| Formula | Space group | System | Method | Vacuum work function [eV] |
|---|---|---|---|---|
| Ir2NiSi6 (1 0 0) | Immm | thickness t = 3.9 Å | LDA | 5.0 |
| Zr3WRu2Si3 (0 1 0) | Amm2 | thickness t = 17.7 Å | r2SCAN | 4.0 |
| FeW3 | Fm-3m | (110) surface, 6.5 Å film | PBEsol | 4.9 |
| ZrSi | - | slab cut parallel to the (010) plane, roughly 10 angstroms thick | revPBE | 3.4 |